Computed values

LuThTeBr5 (Pm, #6) | rev-vdW-DF2 | ρ: 6.29 g/cm³ | energy relative to the most stable decomposition products: 86 meV/atom